Simulation summary

Within r²SCAN ΔSCF on r²SCAN+rVV10 geometries, an O atom (in C3H7AlO; bonded to C and Al) of the adsorbed product of the step O-H* + O-AlMe(OiPr)* → (O)2Al(OiPr)* + CH4 (earlier: AlMe2(OiPr) monomer binds at O-H and loses Me as CH4) on amorphous Ta$_2$O$_5$ surface at a coverage of 4.7 OH per nm² (adsorption density 0.79 nm⁻²) (remark: not checked against measurements; one small patch, and a learned potential made the glass; the surface is metastable, as it has a lower form; the product may have lower forms) is found to have a core-level O 1s binding-energy shift (relative to O bonded to C and Al in gaseous AlMe2(OiPr)) of -0.70 eV, an initial-state part of the O 1s shift (relative to O bonded to C and Al in gaseous AlMe2(OiPr)) of 0.10 eV and a final-state (screening) part of the O 1s shift (relative to O bonded to C and Al in gaseous AlMe2(OiPr)) of -0.80 eV.
An O atom (bonded to C; one of 3 alike) of intact adsorbed Cr(CO)6 on Ru(0001) slab with an ordered (2×2) overlayer of O adatoms in threefold hcp positions (¼ monolayer) (adsorption density 0.99 nm⁻²) was studied in r²SCAN ΔSCF on r²SCAN+rVV10 geometries (remark: not checked against measurements; at best metastable, as a reacted form is lower), where its core-level O 1s binding-energy shift (relative to O bonded to C in gaseous Cr(CO)6, after adding the adsorbate-free surface's work function) equals -1.76 eV, its initial-state part of the O 1s shift (relative to O bonded to C in gaseous Cr(CO)6, after adding the adsorbate-free surface's work function) equals 0.42 eV and its final-state (screening) part of the O 1s shift (relative to O bonded to C in gaseous Cr(CO)6, after adding the adsorbate-free surface's work function) equals -2.18 eV.
Within HSE06 ΔSCF, an O atom (bonded to 1 H at 0.97 Å, 1 Ga at 1.83 Å and 1 In at 2.23 Å; bonded to the added H; 2.0 Å into the amorphous InGaZnO4 from the interface) at an O vacancy with added H (charge +3; 2.4 Å into the amorphous InGaZnO4 from the interface) in a stack of model 2 of the amorphous SiO$_2$/amorphous InGaZnO$_4$ heterostructure (remark: atoms' shifts narrowly missed their lab check; one small model of the interface; includes a wider rearrangement of the stack; an unsure alignment; atoms move off their sites; the passivant doesn't stay bonded at the defect) is found to have a core-level O 1s binding-energy shift (relative to the mean line inside the amorphous InGaZnO4 without the defect) of 2.03 eV.
Within HSE06 ΔSCF on r²SCAN geometries, a complex of a vacancy on the oxygen sublattice and an yttrium atom occupying a hafnium lattice site in ordered Hf$_{0.5}$Zr$_{0.5}$O$_2$ in Pc (polar orthorhombic phase, Hf and Zr in alternate (001) planes, charge -1, on the O site with 2 Hf at 2.12 to 2.24 Å and 2 Zr at 2.15 to 2.26 Å, atom: O with 1 Zr at 2.05 Å, 1 Hf at 2.07 Å and 1 Y at 2.17 Å, 2.2 Å from the defect) (remark: such values missed their lab check) is found to have a core-level O 1s binding-energy shift (relative to the same site in the perfect crystal) of -0.46 eV and a core-level O 1s binding-energy shift (relative to the mean over O's sites in the perfect crystal) of -0.70 eV.
An O atom (neighbours Ga at 1.83 Å (which has 4 O), Zn at 2.06 Å (4 O), In at 2.07 Å (5 O); 3.84 Å from the defect) at an O vacancy holding one H (charge -1; as H on metal; the missing O was bonded to 3 In; nearest metals In at 1.9 Å, In at 2.2 Å, In at 2.2 Å, Zn at 3.5 Å and Zn at 3.5 Å) in amorphous phase of In-Ga-Zn-O with 3:1:2 cation stoichiometry was studied in r²SCAN ΔSCF (remark: not checked against measurements; a learned potential made the glass; it may ionize in a larger cell; metals trap two of the electrons, and in HSE06 such forms are almost never as stable as charge +1; includes a lasting rearrangement of the glass; without the cell's charged background, about 0.2 eV higher per unit of positive charge), where its core-level O 1s binding-energy shift (relative to its element's mean in the defect-free film) equals 0.00 eV.
Within HSE06 ΔSCF on r²SCAN geometries, an O atom (neighbours Zn at 1.93 Å (which has 4 O), Zn at 1.94 Å (4 O), Zn at 1.96 Å (4 O), Zn at 2.05 Å (5 O); 2.56 Å from the defect) at an O vacancy (charge 0; the missing O was bonded to 1 Ga and 3 Zn; nearest metals Ga at 1.4 Å, Zn at 1.6 Å, Zn at 2.2 Å, Zn at 2.3 Å and Zn at 3.2 Å) in a-Ga-Zn-O (cation ratio Ga:Zn = 1:2) (remark: not checked against measurements; a learned potential made the glass) is found to have a core-level O 1s binding-energy shift (relative to its element's mean in the defect-free film) of -0.37 eV.
An O atom (bonded to C; one of 2 alike) of intact adsorbed CoCp(CO)2 on Ir(111) slab with a p(2×2) array of O adatoms in threefold fcc positions (¼ monolayer) (adsorption density 0.98 nm⁻²) was studied in PBEsol ΔSCF on r²SCAN+rVV10 geometries (remark: not checked against measurements; at best metastable, as a reacted form is lower; a bond of the surface opens), where its core-level O 1s binding-energy shift (relative to O bonded to C in gaseous CoCp(CO)2, after adding the adsorbate-free surface's work function) equals -2.13 eV.
An O atom (neighbours Ga at 1.91 Å (which has 4 O), Ga at 1.92 Å (4 O), Ga at 1.98 Å (4 O); 2.19 Å from the defect) at an O vacancy (charge +2; the missing O was bonded to 3 Ga; nearest metals Ga at 1.8 Å, Ga at 1.8 Å, Ga at 2.3 Å, Zn at 3.3 Å and Zn at 3.4 Å) in a-Ga-Zn-O (cation ratio Ga:Zn = 1:1) was studied in HSE06 ΔSCF on r²SCAN geometries (remark: not checked against measurements; a learned potential made the glass; includes a lasting rearrangement of the glass; without the cell's charged background, about 0.2 eV higher per unit of positive charge), where its core-level O 1s binding-energy shift (relative to its element's mean in the defect-free film) equals 1.18 eV.
An O atom (bonded to C, and to 2 Hf of the surface; accepting an H bond from O) of intact adsorbed CO2 on hydroxylated monoclinic HfO2(001), with 7.6 bridging OH per nm² (coverage 0.95 per nm²) was studied in r²SCAN ΔSCF on r²SCAN+rVV10 geometries (remark: not checked against measurements; a bond of the surface opens), where its core-level O 1s binding-energy shift (relative to O bonded to C in gaseous CO2) equals -4.64 eV, its initial-state part of the O 1s shift (relative to O bonded to C in gaseous CO2) equals -1.60 eV and its final-state (screening) part of the O 1s shift (relative to O bonded to C in gaseous CO2) equals -3.04 eV.
Within LAK ΔSCF on r²SCAN geometries, an O atom (of a hydroxyl; neighbours Ga at 1.99 Å (which has 6 O), In at 2.13 Å (4 O); H at 0.987 Å; 0.99 Å from the defect) at interstitial H (charge -1; as a hydroxyl; nearest metals Ga at 2.7 Å, Ga at 2.7 Å, In at 2.8 Å, In at 2.8 Å and Ga at 3.2 Å) in a-In-Ga-O (cation ratio In:Ga = 3:1) (remark: a learned potential made the glass; metals trap two of the electrons, and in HSE06 such forms are almost never as stable as charge +1; includes a lasting rearrangement of the glass; without the cell's charged background, about 0.2 eV higher per unit of positive charge) is found to have a core-level O 1s binding-energy shift (relative to its element's mean in the defect-free film) of 0.40 eV.
Within HSE06 ΔSCF on r²SCAN+rVV10 geometries, an O atom (in C5HF6O2; bonded to C, and to Cu of the surface; one of 2 alike) of reacted hexafluoroacetylacetone (enol) (split into C5HF6O2 (on Cu) and H (on O)) on bare Cu$_2$O(111) surface (adsorption density 0.81 nm⁻²) (remark: not checked against measurements; another termination may be more stable; the surface is metastable, as it has a lower form; includes a rearrangement of the slab; other products may be lower; less sure, as electrons probably drifted into a level that the hole pulls down) is found to have a core-level O 1s binding-energy shift (relative to O bonded to C in gaseous Hhfac) of -1.51 eV.
Within HSE06 ΔSCF on HSE06+D3(BJ) geometries, an O atom (bonded to 1 Se at 1.72 Å and 1 Hf at 2.12 Å with an angle of 155°; 0.0 Å from the defect's centre; 0.3 Å into the amorphous HfO2 from the interface) at an O dangling bond (backed by one Hf) (charge +1; 0.3 Å into the amorphous HfO2 from the interface) in a stack of amorphous HfO2 on monolayer WSe2 (remark: atoms' shifts narrowly missed their lab check; one small model of the interface; includes a wider rearrangement of the stack; atoms move off their sites) is found to have a core-level O 1s binding-energy shift (relative to the same atom without the defect) of 0.61 eV.
Within r²SCAN ΔSCF, an O atom (neighbours Ga at 1.92 Å (which has 5 O), Zn at 2.02 Å (4 O), In at 2.20 Å (4 O), In at 2.21 Å (6 O); 3.21 Å from the defect) at an O vacancy holding one H (charge -1; as H on metal; the missing O was bonded to 2 In and 2 Zn; nearest metals Zn at 1.8 Å, In at 1.9 Å, In at 1.9 Å, Zn at 2.5 Å and Zn at 3.1 Å) in amorphous phase of In-Ga-Zn-O with 5:1:6 cation stoichiometry (remark: not checked against measurements; a learned potential made the glass; the structure isn't a minimum in HSE06; metals trap two of the electrons, and in HSE06 such forms are almost never as stable as charge +1; without the cell's charged background, about 0.2 eV higher per unit of positive charge) is found to have a core-level O 1s binding-energy shift (relative to its element's mean in the defect-free film) of 0.75 eV.
An O atom (neighbours Ga at 1.85 Å (which has 4 O), Zn at 1.96 Å (4 O), In at 2.17 Å (6 O), In at 2.43 Å (4 O); 3.01 Å from the defect) at an O vacancy with one H 2.5 Å away (charge -1; as H on metal; the missing O was bonded to 3 In and 1 Ga; the metals nearest to the vacant site are Ga at 1.6 Å, In at 2.1 Å, In at 2.2 Å, In at 2.4 Å and In at 3.6 Å) in amorphous In-Ga-Zn oxide (In:Ga:Zn = 10:1:1) was studied in HSE06 ΔSCF on r²SCAN geometries (remark: not checked against measurements; a learned potential made the glass; the structure isn't a minimum in HSE06; metals trap two of the electrons, and in HSE06 such forms are almost never as stable as charge +1; without the cell's charged background, about 0.2 eV higher per unit of positive charge), where its core-level O 1s binding-energy shift (relative to its element's mean in the defect-free film) equals 0.21 eV.
An O atom (bonded to 2 Si at 1.62 to 1.63 Å with an angle of 132°; 2.6 Å from the defect's centre; 2.2 Å into the amorphous SiO2 from the SiO2/HfO2 interface nearest the channel's upper face) at an O vacancy (charge 0; 1.0 Å into the amorphous SiO2 from the SiO2/HfO2 interface nearest the channel's upper face) in a stack of HfO$_2$/SiO$_2$ on a (110)-oriented silicon substrate was studied in r²SCAN ΔSCF on HSE06 geometries (remark: atoms' shifts narrowly missed their lab check; one small model of the interface), where its core-level O 1s binding-energy shift (relative to the mean line inside the amorphous SiO2 on the channel's upper face without the defect) equals -0.12 eV.
Within PBEsol ΔSCF on r²SCAN geometries, a complex of hydrogen in an interstitial position and a zirconium atom occupying a scandium lattice site in C-type Sc$_2$O$_3$ (charge 0, on the Sc site with 6 O at 2.08 to 2.16 Å, atom: O with 1 Zr at 2.07 Å and 3 Sc at 2.10 to 2.17 Å, 2.1 Å from the defect) (remark: such values missed their lab check) is found to have a core-level O 1s binding-energy shift (relative to the perfect crystal) of 0.32 eV.